First-principles data

When monolayer BiITe stacked on monolayer MoSe₂ is calculated with r2SCAN+rVV10 with HSE06 band edges (remark: this method failed a lab check: barrier for holes), the valence band lineup (MoSe₂ measured from BiITe) is 0.105 eV.